{"compound": "GaAlAsP", "space_group": "I2_12_12_1", "method": "r²SCAN", "transverse speed of sound in a polycrystal [km/s]": 3.588, "elastic Debye temperature [K]": 425.7}
{"compound": "LaY5Al2O12", "space_group": "Cm", "method": "SevenNet-0 (machine-learned potential)", "transverse speed of sound in a polycrystal [km/s]": 3.322, "elastic Debye temperature [K]": 461.6}